Task: estimate the transition-state theory on r²SCAN+rVV10 (no better than guessing on published processes) result for the initial uptake of Mo(CO)6 with no inhibitor on bare Mo(110) as against amorphous InGaZnO4 with 6.9 × 10¹⁴ OH/cm² (precursor at 10 Pa) (remark: this method missed its lab check on sticking probabilities; first steps on ideal surfaces, not a film's selectivity; one patch of a glass that a learned potential made; the slab has a lower form; this approach missed its lab check on selectivity; uptake on Mo(110) may be too high).
Answer: lg of the substrate-to-substrate uptake rate ratio, Mo(110) divided by InGaZnO4, T = 150 °C 8.7, lg of the substrate-to-substrate uptake rate ratio, Mo(110) divided by InGaZnO4, T = 250 °C 7.9 and lg of the substrate-to-substrate uptake rate ratio, Mo(110) divided by InGaZnO4, T = 350 °C 7.2